Computed values

The band of the Si-O stretch of OH bonded to Hf and Si (mixed with the motion of the slab's own bonds; one mode per cell) at the reacting site after the step O-HfCl3* + H2O → O-HfCl2(OH)* + HCl (earlier: HfCl4 binds at O-H and loses Cl as HCl) on α-cristobalite SiO2(101) with 4.9 single silanols per nm² (1.6 nm² cell) was studied in DFT-PBEsol (remark: the product may have lower forms), where its mean length of the stretching bonds equals 1.686 Å. A Cl atom (in ClMoO2; bonded to Mo, and to Y of the surface) of reacted MoO2Cl2 (split into ClMoO2 (on O and Y) and Cl (on Y)) on bare (111) surface of cubic bixbyite Y2O3 (adsorbate coverage of 0.52 per nm²) was studied in r2SCAN ΔSCF on r2SCAN+rVV10 geometries (remark: its lab check passed, but had no case like this; other products may be lower), where its core-level Cl 2p3/2 binding energy (from the vacuum level of the adsorbate-free surface, calibrated to one measured line) equals 203.34 eV. Within PBEsol + transition-state theory with r2SCAN vibrations, Ru2Al3 [I4/mmm] (stoichiometric crystal) (remark: the same calculation in r2SCAN missed its lab check on diffusion in compounds; a lower path may exist; uses lower magnetic states in which it wasn't relaxed) is found to have a Arrhenius activation energy at 300 °C of the net-transport (not tracer) diffusivity of whole formula units (along c) of 6.06 eV, a log10 of the net-transport (not tracer) diffusivity of whole formula units in cm²/s at 100 °C (along c) of -79.6, a log10 of the net-transport (not tracer) diffusivity of whole formula units in cm²/s at 300 °C (along c) of -51.2 and a log10 of the net-transport (not tracer) diffusivity of whole formula units in cm²/s at 400 °C (along c) of -43.2. the gas-phase dissociation AsH2(NEtMe) → AsH(NEtMe) + H was studied in ωB97M-V//ωB97X-D3(BJ) (remark: not checked against measurements), where its bond dissociation energy at 0 K equals 2.82 eV. the reaction SiH2Cl2* → SiH2Cl* + Cl* on Co/Si-terminated CoSi(100) precovered with 20.5 Co per nm² (1.17 nm² cell) was studied in RPBE//rev-vdW-DF2 (remark: it may split as it lands; the saddle is mainly another motion than the bond's breaking; further bonds break past the saddle; the reactant is unbound in this method, so this means little), where its activation barrier from the adsorbed reactant equals 0.06 eV. Within hybrid DFT (HSE06), the C(O) defect in rock salt magnesium monoxide (charge +2, spin 1, about C2v symmetry, nucleus: O with 6 Mg at 2.09 to 2.16 Å, 2.78 Å from the atom with the most spin, mean of 4 alike) (remark: this charge is never the stable one) is found to have an isotropic ¹⁷O hyperfine coupling a of -2.66 MHz, an axial ¹⁷O hyperfine coupling b (A∥ = a + 2b) of -2.36 MHz, a net spin on the atom (in its Voronoi cell) of 0.026 electrons, a net s spin on the atom (in its PAW sphere) of 0.001 electrons and a net p spin on the atom (in its PAW sphere) of 0.020 electrons. the gas-phase reaction Al(tBu)Cl2 → AlHCl2 + Me2C=CH2 was studied in CCSD(T)//PBE0-D3(BJ) (remark: not checked against measurements), where its reaction enthalpy at 298 K equals 93.5 kJ/mol. the gas-phase reaction InMe2(dmp) + HF → InMeF(dmp) + CH4 (dmp: 3-dimethylaminopropyl) was studied in PBE0-D3(BJ) (remark: not checked against measurements), where its reaction enthalpy at 298 K equals -123.8 kJ/mol and its reaction entropy at 298 K and 1 bar equals -4 J/(mol K). Within rev-vdW-DF2, an ordered monolayer of the carboxylic acid C11H5F17O2 (R-COOH → RCOO* + ½ H2, R = 1H,1H,2H,2H-perfluorodecyl) on clean TiN(100) (molecules packed at 2.8 per nm², 1 to a cell) (remark: this kind of calculation missed its lab check; such tilts were far too large) is found to have a tilt of the tails from the surface normal of 48 degrees. Within ωB97X-D3(BJ), the transition state of the gas-phase protolysis MoCl5 + (CH3)3CNH2 → Mo((CH3)3CNH)Cl4 + HCl (doublet path) is found to have a Mo-Cl distance (breaking bond) of 2.80 Å, a Mo-Cl Mayer bond order (breaking bond) of 0.47, a H-N distance (breaking bond) of 1.53 Å, a H-N Mayer bond order (breaking bond) of 0.16, a Mo-N distance (forming bond) of 1.99 Å and a Mo-N Mayer bond order (forming bond) of 0.90. the reaction Ru(dmbd)(CO)3* → Ru(CH3C(CH2)C(CH2)CH2)(CO)3* + H* on Ru(10-15) (dmbd: 2,3-dimethylbutadiene) was studied in harmonic transition-state theory on optB88-vdW//rev-vdW-DF2 (remark: the same calculation in rev-vdW-DF2 missed its lab check on barriers; it probably has a faster way to split; only an estimate, as no saddle converged), where its log10 of the forward rate constant in s⁻¹ (200 °C) equals 9.0, its log10 of the forward rate constant in s⁻¹ (300 °C) equals 9.8, its log10 of the forward rate constant in s⁻¹ (400 °C) equals 10.4, its log10 of the backward rate constant in s⁻¹ (300 °C, per site at unit coverages) equals -0.5 and its log10 of the reaction probability per collision from the gas (300 °C) equals 0.0. Within rev-vdW-DF2, adsorbed NH2 on Mo(110) with preadsorbed NH at 7.1 per nm² (surface cell area 1.12 nm²) (remark: this method missed its lab check on clean surfaces; the layer has a lower arrangement that the search missed; the search may have missed a lower arrangement of the layer) is found to have a formation energy (against NH3(g) and H2(g)) of -1.02 eV and a change in adsorption energy from the clean surface (positive if weaker) of 0.22 eV. Within PBE0-D3(BJ)//ωB97X-D3(BJ), gaseous CClBrI (name: bromochloroiodomethyl radical) (remark: not checked against measurements) is found to have a vertical ionization energy of 8.00 eV, a vertical electron affinity of 0.96 eV, an adiabatic electron affinity of 2.12 eV and an anion vertical detachment energy of 3.06 eV. An In atom (bonded to 5 O; to 6 O without the defect; 3.18 Å from the defect) at interstitial H (charge -1; as H on metal; nearest metals Ga at 1.7 Å, Zn at 1.7 Å, In at 3.0 Å, Ga at 3.0 Å and In at 3.2 Å) in amorphous oxide with a metal composition of In:Ga:Zn = 2:2:1 was studied in DFT (r2SCAN) (remark: not checked against measurements; a learned potential made the glass; usually not the lowest form at this charge; includes a lasting rearrangement of the glass; without the cell's charged background, about 0.2 eV higher per unit of positive charge; with the core hole its sign may differ), where its initial-state In 1s binding-energy shift (relative to its element's mean in the defect-free film) equals 0.10 eV and its initial-state In 1s binding-energy shift (relative to the same atom without the defect) equals 0.39 eV. the gas-phase dissociative electron attachment e⁻ + SiEt2Cl2 → SiEt2Cl⁻ + Cl was studied in CCSD(T)//ωB97X-D3(BJ) (remark: not checked against measurements), where its thermochemical threshold energy at 0 K equals 3.30 eV. A Ga atom (bonded to 4 O at 1.84 to 1.87 Å) in Ga2O3 with an amorphous structure (pristine, quenched model 3) was studied in HSE06 on r2SCAN geometries (remark: such values missed their lab check; a learned potential made the glass; the sign means little, as η is near 1), where its quadrupole coupling C_Q of ⁷¹Ga equals 9.8 MHz. Within ωB97M-V//ωB97X-D3(BJ), gaseous SiCl3(NEt2) (name: trichloro(diethylamino)silane) is found to have a N 2p share of the orbital emptied by vertical ionization of 67 %, a C 2p share of the orbital emptied by vertical ionization of 13 %, a Cl 3p share of the orbital emptied by vertical ionization of 7 %, a H 1s share of the orbital emptied by vertical ionization of 7 % and a root-mean-square radius of the orbital emptied by vertical ionization of 1.7 Å. the gas-phase dissociative ionization e⁻ + GeF4(NMe3) → GeF3(NMe3)⁺ + F + 2 e⁻ was studied in B2GP-PLYP-D3(BJ)//ωB97X-D3(BJ) (remark: not checked against measurements), where its thermochemical threshold energy at 0 K equals 11.51 eV. Within DFT (r2SCAN), an O atom (bonded to 4 In; 3.07 Å from the defect) at interstitial H (charge -1; as a hydroxyl; nearest metals In at 2.6 Å, In at 2.7 Å, In at 2.8 Å, In at 2.8 Å and Zn at 3.1 Å) in amorphous oxide with a metal composition of In:Ga:Zn = 4:2:3 (remark: not checked against measurements; a learned potential made the glass; it may ionize in a larger cell; metals trap two of the electrons, and in HSE06 such forms are almost never as stable as charge +1; includes a lasting rearrangement of the glass; without the cell's charged background, about 0.2 eV higher per unit of positive charge; with the core hole its sign may differ) is found to have an initial-state O 1s binding-energy shift (relative to its element's mean in the defect-free film) of 0.50 eV and an initial-state O 1s binding-energy shift (relative to the same atom without the defect) of 0.14 eV. Within DFT (r2SCAN), an O atom (bonded to 4 Zn; 3.35 Å from the defect) at an O vacancy (charge +2; the missing O was bonded to 1 Ga and 2 Zn; nearest metals Zn at 2.3 Å, Zn at 2.6 Å, Zn at 2.7 Å, Zn at 2.7 Å and Ga at 3.1 Å) in non-crystalline Ga-Zn oxide of metal composition Ga:Zn = 1:5 (remark: such values missed their lab check; a learned potential made the glass; includes a lasting rearrangement of the glass) is found to have a quadrupole coupling C_Q of ¹⁷O of 2.47 MHz and a field-gradient asymmetry η of 0.83. Within scalar-relativistic Hartree-Fock, an isolated pair of neutral P and Br atoms (lowest electronic state found, relative to the separate atoms) (remark: not checked against measurements) is found to have an interaction energy (0.5 Å apart) of 1076.4 eV, an interaction energy (0.6 Å apart) of 602.4 eV, an interaction energy (0.7 Å apart) of 357.6 eV, an interaction energy (0.8 Å apart) of 227.6 eV, an interaction energy (0.9 Å apart) of 151.7 eV and an interaction energy (1 Å apart) of 102.9 eV. MoOBr3 on the Mo/Si-terminated (110) surface of tetragonal MoSi2 was studied in RPBE//rev-vdW-DF2 (remark: the same calculation in rev-vdW-DF2 missed its lab check on binding energies), where its harmonic free energy of adsorption at 10 Pa (200 °C) equals -1.43 eV, its harmonic free energy of adsorption at 10 Pa (300 °C) equals -1.11 eV and its harmonic free energy of adsorption at 10 Pa (400 °C) equals -0.80 eV. The reaction SbH3(g) → SbH2* + H* (dissociative adsorption) at the two atoms of one dimer (bare Ge and bare Ge) on otherwise H-covered Si(001)-2×1 (2.36 nm² cell) was studied in RPBE//r2SCAN+rVV10 (remark: r2SCAN+rVV10 missed its lab check on barriers), where its activation barrier (from the adsorbed state) equals 0.42 eV, its transition-state energy (relative to the separated reactants) equals 0.22 eV and its reverse barrier equals 1.70 eV. The open step along [1-100] on the (0001) surface of Co [P63/mmc] (unreconstructed, one layer high, from the vicinal (11-28) surface with terraces 4.9 Å wide, mean of two alternating steps) was studied in DFT-PBEsol (remark: the same calculation in r2SCAN+rVV10 missed its lab check), where its step formation energy per period equals 914 meV and its step formation energy per length equals 215.0 meV/Å.